1. hydroxylated monoclinic HfO2(-111) slab carrying 2.3 bridging and 2.3 terminal OH groups per square nanometer, band of the Hf-O stretch of OH bonded to two Hf (mixed with the skeletal bend at Hf bonded to three Br and three O; one mode per cell) at the reacting site after the step O-H* + HfBr4 → O-HfBr3* + HBr, A_cell = 1.3 nm²: rev-vdW-DF2 (remark: such values missed their lab check in r2SCAN+rVV10; the product may have lower forms; less sure, as it couples to atoms that were held) harmonic frequency ω 420 cm⁻¹
2. amorphous TiO2 with 4.1 OH/nm², reaction [C2H5O]* + Hf(NMe2)4 → NMe2* + [C2H5O]Hf(NMe2)3 (Hf(NMe2)4 = tetrakis(dimethylamido)hafnium) at a full inhibitor layer of ethanol (bound by EtOH + OH* → C2H5O* + H2O; 4.1 per nm²), slab cell with a surface area of 1.46 nm²: rev-vdW-DF2//r2SCAN+rVV10 (remark: not checked against measurements; one patch of a glass that a learned potential made) reaction energy from the separated reactants to the separated products -0.08 eV
3. the reaction CF3CO* → CF3* + CO* on Rh(111) precovered with 4.0 N per nm², 1.01 nm² cell: harmonic transition-state theory on rev-vdW-DF2 (remark: this method missed its lab check on clean surfaces' barriers) log10 of the forward rate constant in s⁻¹ at 200 °C -2.0, log10 of the forward rate constant in s⁻¹ at 300 °C 0.8, log10 of the forward rate constant in s⁻¹ at 400 °C 2.7, base-10 logarithm of the per-site reverse rate constant in s⁻¹ at 300 °C and unit coverages -7.8
4. non-crystalline In-Ga oxide of metal composition In:Ga = 1:5, Ga atom (bonded to 4 O; 2.97 Å from the defect) at an O vacancy (charge 0; the missing O was bonded to 1 In and 3 Ga; nearest metals Ga at 1.3 Å, In at 2.2 Å, Ga at 2.4 Å, Ga at 3.0 Å and In at 3.5 Å): r²SCAN (remark: not checked against measurements; a learned potential made the glass; with the core hole its sign may differ) initial-state Ga 1s core-level binding energy shift relative to the Ga average in the defect-free film 0.42 eV, initial-state Ga 1s core-level binding energy shift relative to the same atom in the defect-free structure -0.07 eV
5. alpha-quartz O2Si, Be substitutional on Si, μ_tot(q = 0) = 0 μB, μ_tot(q = -1) = 1 μB: HSE06 (remark: the spin is unsure) transition level ε(0/-1) measured from the VBM 2.23 eV, transition level ε(0/-1) measured down from the CBM 5.59 eV
6. two-step (AB) thermal ALD of Ir on single-crystal Ir(211), A = IrF6, B = NH3, doses: 10 Pa for 2 s then 100 Pa for 10 s, with 5 s purges: a mean-field microkinetic model on optB88-vdW//rev-vdW-DF2 (worse than guessing on published processes) (remark: this model missed its lab check; every site acts as a step edge in the model; etching; that may be false, as this functional puts deposition too far uphill) net per-cycle Ir growth at 100 °C -0.44 atoms/nm², net per-cycle Ir growth at 200 °C -5.1 atoms/nm², net per-cycle Ir growth at 300 °C -9300 atoms/nm², net per-cycle Ir growth at 400 °C -40000 atoms/nm²
7. SiH4* + Br* reaction yielding SiH3* + HBr* on the Si-terminated (021) face of TiSi2 in the C49 structure (axis convention a < c < b): RPBE//rev-vdW-DF2 (remark: DFT didn't follow the whole path) reaction barrier referenced to the separately adsorbed reactants 0.81 eV
8. amorphous Si3N4 with surface densities of 4.3 NH2 and 4.3 NH per nm², reaction N-H* + HfCp(NMe2)3 → N-Hf(C5H5)(NMe2)2* + HNMe2 (HfCp(NMe2)3 = (cyclopentadienyl)tris(dimethylamido)hafnium) at a full inhibitor layer of benzotriazole (bound by benzotriazole + NH2* → C6H4N3* + NH3; 3.4 per nm²), 1.16 nm² supercell, gas pressure 10 Pa: transition-state theory on optB88-vdW//r2SCAN+rVV10 (remark: not checked against measurements; from a constrained structure, not a true saddle; its edge-sharing tetrahedra may be unusually reactive; one patch of a glass that a learned potential made; the final products' energy is unknown; the slab has a lower form; with estimated vibrations) log10 of the net rate per site in s⁻¹ at 150 °C, ignoring competing reactions -59.5, log10 of the net rate per site in s⁻¹ at 250 °C, ignoring competing reactions -48.9, log10 of the net rate per site in s⁻¹ at 350 °C, ignoring competing reactions -41.7
9. amorphous AlOF, reaction Al* + F* + HNMe2(g) → Al(NMe2)* + HF(g) at a top Al atom (originally bonded to 4 F and 2 O), rebuilt surface geometry, in-plane cell area 1.39 nm²: rev-vdW-DF2//r2SCAN+rVV10 (remark: not checked against measurements; one site of one small amorphous model) energy change on ligand uptake 0.75 eV
10. a 4-layer stack of BN in Ab Ba Ab Ba stacking, sites lettered from the bottom, anions in capitals: LDA (remark: not checked against measurements) separation of the closest atomic planes of layers 1 and 2 (numbered bottom to top) 3.247 Å, separation of the closest atomic planes of layers 2 and 3 (numbered bottom to top) 3.246 Å, separation of the closest atomic planes of layers 3 and 4 (numbered bottom to top) 3.247 Å
11. pristine Co(0001), ordered monolayer of the phosphonic acid C12H27O3P (R-PO(OH)2 → RPO3* + H2, R = dodecyl): optB88-vdW on rev-vdW-DF2 geometries (remark: this kind of calculation missed its lab check) coverage Γ of lowest E per molecule (tested at 3.17, 3.81 and 4.76) 4.76 molecules/nm²
12. bare cubic TaN(100), distorted, surface N atom (bonded to 4 Ta, and to C of the adsorbate; 0.3 Å above the adsorbate-free surface's top heavy atom) beside intact adsorbed HCOOH, coverage 0.65 per nm²: r2SCAN+rVV10 (remark: the thin slab distorts; the surface is metastable, as it has a lower form; at best metastable, as a reacted form is lower) smallest bonded N–Ta distance 2.21 Å, longest N–Ta bond 2.33 Å, surface–adsorbate N–C bond length 1.46 Å